Within rev-vdW-DF2, O adatom on Ir(111) precovered with 3.9 CH per nm² (periodic surface cell of 1.03 square nanometres) is found to have a closest O(ads)–Ir(surf) contact of 2.06 Å.